Calculations on C₅H₈F₄N₂O (#15) with r2SCAN+rVV10 yield an E_f of -0.3 eV atom⁻¹.

Calculations on RuV₂Ge (#11) with DFT (r2SCAN) yield an E_f of -0.4 eV atom⁻¹.

Calculations on Sr₂CmSbO₆ (#14) with DFT (r2SCAN) yield an E_f of -2.8 eV atom⁻¹.

Calculations on TmNaRb₂Cl₆ (#225) with r2SCAN+rVV10 yield an E_f of -2.5 eV atom⁻¹.